Compound  Space group  Method  Result  measured
NaRhCl4  C2/c, monoclinic  r²SCAN+rVV10  hole mass 2° off the a-axis 2.9 m0; effective hole mass along a direction tilted 2° from the normal to the a–b plane 9.6 m0; mh* along b 14 m0  -
RbTl2In3Cl6  C2/m, monoclinic  r²SCAN+rVV10  hole effective mass at 13° from [101] 0.69 m0; hole effective mass at 13° from [10−1] 0.80 m0; mh* along b 1.2 m0  -
TiNb2O7  Cm, monoclinic  r2SCAN meta-GGA  mh* along b 4.9 m0  -
NbAtCl3  Immm  r²SCAN+rVV10  effective mass of holes in the a direction 2.6 m0  -
Ag2RhF5  Cmcm, orthorhombic  r2SCAN meta-GGA  mh* along b 5.7 m0; hole effective mass along c 6.5 m0; effective mass of holes in the a direction 10 m0  -
KCoP3O9  P-6c2  r²SCAN+U  effective mass of holes in the a–b plane 44 m0  -
TlZnSbCl6  P312, trigonal  r²SCAN+rVV10  effective mass of holes in the a–b plane 2.8 m0; hole effective mass along c 1.9 m0  -
SrCa2NpN4  Imma  r2SCAN meta-GGA  hole effective mass along c 0.64 m0; mh* along b 1.2 m0; effective mass of holes in the a direction 1.4 m0  -
Te6O11Br2  Cmcm, orthorhombic  r²SCAN+rVV10  mh* along b 0.83 m0; hole effective mass along c 2.1 m0; effective mass of holes in the a direction 5.4 m0  -
low-temperature lawsonite CaAl2Si2O7(OH)2·H2O  Pna2_1, orthorhombic  r2SCAN meta-GGA  hole effective mass along c 1.7 m0; mh* along b 3.1 m0  -
Ag3SF  P2_1/c, monoclinic  r2SCAN meta-GGA  effective hole mass along a direction tilted 9° from the normal to the a–b plane 0.56 m0; mh* along b 1.3 m0; hole mass 9° off the a-axis 2.8 m0  -
LiCo(SO4)F  P-1  r²SCAN+U  hole effective mass at 3° from the c axis 3.4 m0; hole effective mass at 25° from [110] 8.4 m0  -
Rb3PaU3Te8  R-3m  r²SCAN+rVV10  effective mass of holes in the a–b plane 0.76 m0; hole effective mass along c 27 m0  -
MgV3(SO4)6  P1  r²SCAN+U  hole mass 5° off the a-axis 14 m0; hole mass 5° off the (010) normal 43 m0  -
C14H26N4O10  P-1  r²SCAN+rVV10  hole effective mass at 8° from the c axis 42 m0  -
CsSr2PuCl8  Pmmm, orthorhombic  r²SCAN+rVV10  effective mass of holes in the a direction 4.1 m0  -
Na2Mn3Br6Cl2  R-3m  r²SCAN+U+rVV10  effective mass of holes in the a–b plane 1.5 m0  -
CsRb2MnO4  I-42m  r²SCAN+U  effective mass of holes in the a–b plane 29 m0; hole effective mass along c 6.6 m0  -
RbSrVBr6  P-31c, trigonal  r²SCAN+U+rVV10  effective mass of holes in the a–b plane 12 m0; hole effective mass along c 26 m0  -
NiSeO2  P1  r²SCAN+U  hole effective mass at 16° from [01−1] 3.2 m0; mh* (10° from a*) 6.5 m0; hole effective mass at 17° from [011] 16 m0  -
Ba2SrCaSe4  P2/m  r²SCAN+rVV10  effective hole mass along a direction tilted 8° from the normal to the a–b plane 0.79 m0; hole mass 8° off the a-axis 0.86 m0; mh* along b 0.87 m0  -
LaSb3Se6  P2_1/m, monoclinic  r²SCAN+rVV10  effective hole mass along a direction tilted 3° from the normal to the a–b plane 0.74 m0; mh* along b 1.1 m0; hole mass 3° off the a-axis 4.1 m0  -
Li2V2O5F2  Cc, monoclinic  r2SCAN meta-GGA  hole effective mass at 13° from the c axis 1.5 m0; mh* (13° from a*) 3.8 m0; mh* along b 15 m0  -
CmHTe  P-6m2, hexagonal  r2SCAN meta-GGA  effective mass of holes in the a–b plane 0.28 m0; hole effective mass along c 1.8 m0  -
Pb2Sb2S5  Pnma, orthorhombic  r²SCAN+rVV10  mh* along b 0.46 m0; hole effective mass along c 0.79 m0; effective mass of holes in the a direction 4.7 m0  -
Cs2ZnSiSe4  Fddd, orthorhombic  r²SCAN+rVV10  effective mass of holes in the a direction 0.86 m0; hole effective mass along c 1.6 m0; mh* along b 3.1 m0  -
CuInS2  Pnma, orthorhombic  r2SCAN meta-GGA  hole effective mass along c 0.80 m0; effective mass of holes in the a direction 1.3 m0; mh* along b 1.9 m0  CuInS2 (roquesite, I-42d): hole mass 1.3 m_e (Hall effect)
SbH4PO4F6  C2/c, monoclinic  r²SCAN+rVV10  mh* along b 12 m0; hole mass 7° off the a-axis 16 m0; effective hole mass along a direction tilted 7° from the normal to the a–b plane 42 m0  -
Ra3Ir2H12  P-3m1, trigonal  r2SCAN meta-GGA  effective mass of holes in the a–b plane 18 m0; hole effective mass along c 14 m0  -
C6H4N2O10Zn  C2/c, monoclinic  r²SCAN+rVV10  hole effective mass at 6° from the c axis 4.9 m0; mh* along b 7.1 m0; mh* (6° from a*) 17 m0  -
RbInI2  R-3m, rhombohedral  r²SCAN+rVV10  effective mass of holes in the a–b plane 3.0 m0; hole effective mass along c 5.2 m0  -
LiBa3RuIrO9  P6_3mc, hexagonal  r2SCAN meta-GGA  effective mass of holes in the a–b plane 7.8 m0; hole effective mass along c 1.7 m0  -